First-principles data

rock-salt BaS (space group No. 225), point defect N_S, 6.25% N by r²SCAN => net magnetic moment of the simulation cell (spin only) 1 Bohr magnetons, max. atomic spin moment ms 0.931 Bohr magnetons
Ba3AlAs3 (space group Cmce), neutral Li interstitial, 28-atom cell by PBEsol+D3 (remark: doubtful) => net magnetic moment of the simulation cell (spin only) 0.000 Bohr magnetons, max. atomic spin moment ms 0.000 Bohr magnetons